Simulation summary

isolated Zn adatom on H-passivated Si(111) with one H per top-layer Si atom; transition-state theory on rev-vdW-DF2 (remark: the same calculation in r2SCAN+rVV10 missed its lab check on barriers; the prefactor is assumed, and may be tenfold off; only a scale, as the barrier is under 3 kT); jump rate per path along the easiest diffusion direction at 25 °C 4.9e+12 s⁻¹; jump rate per path along the easiest diffusion direction at 100 °C 6.5e+12 s⁻¹; jump rate per path along the easiest diffusion direction at 250 °C 9.5e+12 s⁻¹; jump rate per path along the easiest diffusion direction at 400 °C 1.3e+13 s⁻¹